With r2SCAN meta-GGA, we obtain for the Th3Tl5 (001) surface (No. 63) (ThTl3 termination above Tl and, on the other side, Tl termination above 2 Th) a mean surface energy γ of 1.02 J m⁻² and a mean surface stress (fxx + fyy)/2 (tension positive) of 2.0 N/m.
Calculations on Ca on Ti's site in Ca3Ti2O7 (Cmc21) with r2SCAN with HSE06 band edges yield an E_ZPL (electron capture, initial charge -1) of 2.75 eV, a Franck–Condon shift for electron capture at charge -1 of 0.99 eV, an average phonon energy for electron capture in charge state -1 of 52 meV, a lower limit on the Huang–Rhys factor for electron capture by a center of charge -1 of 19.0, a classical barrier for nonradiative electron capture in the -1 charge state of 0.79 eV and a peak photon energy emitted if electron capture by the -1 charge state is radiative of 1.77 eV.
With r2SCAN meta-GGA, we obtain for the (110) surface of CaScO(BO3) (Pnma) (ending in half a plane of O over O, from the bulk band edges) an EA of 0.70 eV.
With r2SCAN+rVV10 with HSE06 band edges, we obtain for Va_In in SrIn2S4 (No. 70) (Wyckoff position 32h (0.09, 0, 0.95), at the chemical potential limit most favourable to the defect) (remark: further charges may be stable) a midgap formation energy of 2.20 eV.
With r2SCAN with HSE06 band edges, we obtain for Ga vacancy in ZnGa3ON3 (P1) (site 1a at 0.5 0.0 0.51, in equilibrium with the phases into which the crystal would decompose) (remark: further charges may be stable) an E_form at the VBM (q = -3) of 12.25 eV.
Calculations on I vacancy in PbIBr (Pnma) with r2SCAN+rVV10 with HSE06 band edges (remark: further charges may be stable) yield a (+/0) donor level above the valence band of 2.40 eV, a (+/0) donor level below the conduction band of 0.86 eV, a (0/−) acceptor level above the valence band of 2.52 eV and a (0/−) acceptor level below the conduction band of 0.74 eV.
With r2SCAN+rVV10 with HSE06 band edges, we obtain for Va_Se in MgZnSe2 (No. 160) (Wyckoff position 3a (0, 0, 0.13)) (remark: further charges may be stable) a ZPL position for hole capture by a center of charge 0 of 1.44 eV, a dFC (hole capture, initial charge state 0) of 1.29 eV, a ⟨ħω⟩ (h⁺ capture, initial q = 0) of 12 meV, a Huang–Rhys factor (lower bound) for hole capture in the 0 charge state of 103.6 and a classical activation energy for non-radiative capture of a hole by the defect with charge 0 of 0.00 eV.
With r2SCAN with HSE06 band edges, we obtain for S on P's site in Ca5Al2P6 (Pbam) (site 4h at 0.16 0.1 0.5) a no. of unpaired electrons for defect charge +1 of 0.00, a no. of unpaired electrons for defect charge 0 of 1 and a no. of unpaired electrons for defect charge -1 of 0.00.
With HSE06 hybrid DFT, we obtain for N on O's site next to Na on Zn's site in wurtzite ZnO (P63mc) (remark: a level of Na_Zn may be missing) an Eb (Fermi energy at mid-gap, > 0 is attractive) of 0.36 eV, an Eb (Fermi energy at the conduction band edge, > 0 is attractive) of -0.78 eV and an Eb (neutral pair from neutral constituents, > 0 is attractive) of 1.17 eV.
With r2SCAN+rVV10 with HSE06 band edges, we obtain for Be_B in Tl3BSe3 (No. 11) (Δμ at the growth limit of lowest defect ΔHf) an E_form at the VBM (q = +1) of 1.30 eV, an E_form at the VBM (q = 0) of 0.86 eV and an E_form at the VBM (q = -1) of 0.87 eV.
Calculations on the CsCl-type ErAu (100) surface (half a layer of Au termination above Er) with r2SCAN meta-GGA yield an E_vac − EF of 4.13 eV.
With r2SCAN with HSE06 band edges, we obtain for Sm on Ca's site in Ca4TiN4 (P-1) (site 2i at 0.27 0.52 0.93) (remark: 4f levels left out) a (+/0) donor level above the valence band of 2.33 eV and a (+/0) donor level below the conduction band of 0.15 eV.